Computed values

formula; system; method; remark; Arrhenius Ea for molecular desorption at 250 °C [eV]; log10 k_des (k_des in s⁻¹) for desorption of the intact molecule at 150 °C; log10 k_des (k_des in s⁻¹) for desorption of the intact molecule at 250 °C; log10 k_des (k_des in s⁻¹) for desorption of the intact molecule at 350 °C; log10 k_des (k_des in s⁻¹) for desorption of the intact molecule at 450 °C
amorphous SiO2 with a methylated surface, used as a model of SiOCH, having 2.8 Si-CH3 and 1.4 OH per square nanometer; chlorotrimethylsilane adsorbed, 1.45 nm² cell; transition-state theory on optB88-vdW//r2SCAN+rVV10; "not checked against measurements; one patch of a glass that a learned potential made; the slab may have a lower form"; 0.67; 8.2; 9.8; 10.8; 11.5